Computed values

lead bromide (space group Fm-3m, cubic) by DFT-r2SCAN => relative energy of the rutile phase -13 meV atom⁻¹
CaCl2 (space group Pbcn) by DFT-r2SCAN => relative energy of the rutile phase 2 meV atom⁻¹
IrSi2 (space group Fm-3m) by DFT-r2SCAN => relative energy of the rutile phase 266 meV atom⁻¹